crystal & case & functional & remark & shortest Cu-Si distance from the solute [Å] & shortest Cu-Mo distance from the solute [Å] & shortest Cu-N distance from the solute [Å] & Bader charge of the Cu solute [e] & Voronoi volume of the Cu solute [Å³] \\
\hline
Cu replacing Mo at the coincidence interface between tetragonal MoSi2 (110) and β-phase Si3N4 (0001) & preferred site, area per solute 0.53 nm², surface cell ratio 3:1, relative rotation 29.9°, residual Si3N4 strain 3.1% / 2.8% & r2SCAN & an idealized interface, with no sites tried inside the Si3N4 & 2.50 & 3.10 & 3.33 & -0.25 & 15.2 \\